{"formula": "Sr2CoTaO6", "sg": "Fm-3m", "xc": "HSE12", "onset of strong absorption (10 per μm) [eV]": 5.278, "reflectance at 589 nm [%]": 12.67, "refractive index at 589 nm": 2.105, "extinction coefficient at 589 nm": 0.000, "refractive index at 193 nm": 2.646, "extinction coefficient at 193 nm": 0.509}